Computed values

| crystal | symmetry | method | result |
|---|---|---|---|
| Ce₃NpO₈ | R3̄m | r2SCAN shifted to the HSE06 gap | refractive index at long wavelengths 2.44; electronic permittivity 5.93; refractive index at 589 nm 2.85; birefringence at long wavelengths 0.121; birefringence at 589 nm 0.698; onset of direct absorption at 1 per μm 1.91 eV |
| La₂O₂(CO₃) | C2/c | r2SCAN shifted to the HSE06 gap | refractive index at long wavelengths 1.86; electronic permittivity 3.47; refractive index at 589 nm 1.89; birefringence at long wavelengths 0.038; birefringence at 589 nm 0.038; Abbe number 46 |